DFT results

PBE+U gives Li2MnFeF7 (No. 44) a largest spin moment on one atom of 4.640 μB.

DFT (LDA) predicts that β-Sn ((001) plane strained biaxially by +2%) has a density of states within about 0.2 eV of the Fermi level of 0.533 states/eV per atom and a mean Fermi velocity of 11.99 10⁵ m/s.

PBEsol+D3(BJ) gives BaSrSn2Se6 (No. 44) a calculated band gap of 0.0 eV.

DFT (PBEsol) gives In3N2P (No. 156) a volume of 18 Å³/atom.